KTl2Ag3S3 in P63/mmc by r²SCAN+rVV10 -> net magnetic moment μ 0.0 μ_B/atom
WMn2Co4Ge in I41/amd, transition: Curie by PBE force theorem, Monte Carlo -> force-theorem Curie point 953 K
Na3CuC4 in R-3m by DD-r²SCANH with spin-orbit coupling -> calculated band gap 5.1 eV
Sr2NiRuO6 in I4/m, j: 0.3, double counting: following, kelvin: 600 by PBEsol+DMFT at 600 K with J = 0.3 eV -> spectral weight on magnetic ions normalised to the total at the poorer edge of the DMFT energy gap, assigned 0 if there is no gap or a broad band sets it 0.0 %
ScTiVH7 in Cmcm by r²SCAN -> mass density 3.64 g/cc, cohesive energy (E_coh) 3.41 eV/atom, N(E_F) 0.244 per eV per atom
LuCoTeO6 in P312 by r²SCAN -> formation energy -2.0 eV/atom
strontium thioaluminate in Cccm by r²SCAN -> mass density 2.70 g/cc, ΔE vs. competing phases 9 meV atom⁻¹, cohesive energy (E_coh) 4.66 eV/atom
Ag2Ni5O12 in P-1 by r²SCAN -> formation energy -0.7 eV/atom
Li3SbSe3 in R3c by r²SCAN -> V/N 23 Å³/atom
Fe3Se5S in Pmn21 by r²SCAN -> V/N 16 Å³/atom
TaSiSe in P4/nmm by r²SCAN -> net magnetic moment μ 0.0 μ_B/atom
ZrMn2Fe4Ga6 in Immm by r²SCAN -> V/N 14 Å³/atom
perovskite lanthanum lutetium oxide, non-spin-polarized by r²SCAN -> modulus of rigidity 75 GPa, Young's modulus 193 GPa
Y2Fe17C3 in R-3m by r²SCAN -> largest atom-resolved magnetic moment 3.00 μB, saturation magnetization 1.78 T, magnitude of the spin polarization at the Fermi level 39 %, energetic preference for ferromagnetism over the lowest-lying alternative ordering 137 meV per magnetic atom [expt.: Y2Fe17C3 (phase not stated): saturation magnetisation = 1.26 T]
BiCo2F9 in C2 by r²SCAN+U fit to orders -> spin-wave bandwidth from exchange constants fitted to magnetic orderings 34 meV, Curie-Weiss temperature from energy mapping -259 K, spin-wave speed c from a spin model fitted to the energies of magnetic orderings 11.1 km s⁻¹, mean-field Néel temperature T_N from energy mapping 259 K
CsAg2Bi in I41/amd by r²SCAN+rVV10 -> net magnetic moment μ 0.0 μ_B/atom